CaAs2O6 (space group P-31m) / r2SCAN / total magnetic moment per atom 0.00 μB/atom
RbNaCoH5 (space group Pmmm) / HSE06 / computed VBM–CBM gap 2.79 eV
CaRh2Sn (space group Fm-3m) / anisotropic Eliashberg theory in PBEsol / Tc obtained by solving the anisotropic Eliashberg equations 0.0 K
LuIrB (space group P-62m) / a learned potential, which relaxed it where DFT didn't / V (MLIP-relaxed) 14.04 A^3/atom / formation energy from geometry optimization with a machine learning interatomic potential alone -0.660 eV atom⁻¹ / MLIP E_hull (MLIP-relaxed structure) 186 meV atom⁻¹
SrNi5P3 (space group Cmcm) / r2SCAN / average volume per atom 13.4 A^3/atom
Pb2CdSn2Te5 (space group R-3m) / r2SCAN+rVV10 / ρ 7.32 g cm⁻³ / energy relative to competing phases 30 meV atom⁻¹ / atomisation energy per atom 3.08 eV atom⁻¹
Bi2GeTeSe3 (space group R3m) / r2SCAN+rVV10 / ΔHf -0.30 eV atom⁻¹
cesium metaarsenite (space group Cc) / DD-RSH-CAM with spin-orbit coupling / computed DD-RSH-CAM minimum direct gap minus fundamental gap 0.08 eV